Calculated properties

- NH3* → NH2* + H* on Rh(211) precovered with 2.8 CH2CHCH2/nm², simulation cell of 1.07 nm² in the surface plane: r²SCAN+rVV10//rev-vdW-DF2 (remark: the same calculation in rev-vdW-DF2 missed its lab check on clean surfaces' barriers; the slab's lower magnetic state isn't used) activation barrier relative to the adsorbed reactant 1.31 eV, reverse activation barrier from the separately adsorbed products 1.46 eV, TS energy vs. gas-phase reactant 0.28 eV, change in apparent activation energy relative to the clean surface, both measured from the gas phase 0.75 eV
- m-HfO2, interstitial copper atom next to substitutional magnesium on the hafnium site, charge 0, spin 1/2, about C1 symmetry, nucleus: Hf with 7 O at 2.00 to 2.28 Å, 3.77 Å from the atom with the most spin: DD-PBE0 on HSE06 geometries (remark: hardly checked against measurements for such a metal; the isotropic part lacks core polarization) ¹⁷⁷Hf Fermi contact hyperfine interaction 4.15 MHz, ¹⁷⁷Hf dipolar HFC A_dip (A∥ = A_iso + 2A_dip) 0.80 MHz
- amorphous In-Ga-Zn oxide (In:Ga:Zn = 1:3:6), O atom (neighbours Ga at 1.94 Å (which has 4 O), Zn at 2.00 Å (5 O), Zn at 2.03 Å (4 O), In at 2.17 Å (5 O); 2.52 Å from the defect) at an O vacancy (charge +2; the missing O was bonded to 1 In, 1 Ga and 2 Zn; nearest metals Ga at 2.2 Å, Zn at 2.2 Å, Zn at 2.3 Å, In at 2.5 Å and Zn at 2.9 Å): LAK with a full core hole on r²SCAN geometries (remark: such values missed their lab check; a learned potential made the glass) change in oxygen K-edge X-ray absorption onset energy from that of the same atom without the defect 0.02 eV, change in oxygen K-edge X-ray absorption centroid energy from that of the same atom without the defect -0.16 eV
- gas-phase abstraction pathway from Sn(CH3)4 + Cl to Sn(CH2)(CH3)3 + HCl: transition-state theory with Eckart tunneling on ωB97M-V//ωB97X-D3(BJ) log₁₀ of the rate coefficient in cm³ molecule⁻¹ s⁻¹ at 100 °C in the high-pressure limit -9.8, log₁₀ of the rate coefficient in cm³ molecule⁻¹ s⁻¹ at 200 °C in the high-pressure limit -10.0, log₁₀ of the rate coefficient in cm³ molecule⁻¹ s⁻¹ at 300 °C in the high-pressure limit -10.2, log₁₀ of the rate coefficient in cm³ molecule⁻¹ s⁻¹ at 400 °C in the high-pressure limit -10.3